{"formula": "CaZrO3", "sg": "R3c", "xc": "PBEsol", "calculated band gap [eV]": 4.41}
{"formula": "tetragonal Ga2S2Te", "sg": "I41md", "case": "Re-for-Ga substitution, 1 out of 16", "xc": "r²SCAN+rVV10", "remark": "doubtful", "calculated widest gap near the Fermi level [eV]": 0.803}
{"formula": "BaSn2O3", "sg": "C2/c", "xc": "PBEsol", "hole mass (harmonic mean over directions) [m_e]": 0.726, "shear modulus (Hill average) [GPa]": 18.22, "Young's modulus (Hill average) [GPa]": 47.98, "Poisson's ratio (Hill average)": 0.317, "longitudinal speed of sound in a polycrystal [km/s]": 3.431}
{"formula": "matlockite-type BaFCl", "sg": "P4/nmm", "case": "(100) surface, 10.9 Å film", "xc": "PBEsol", "ionization potential [eV]": 6.08}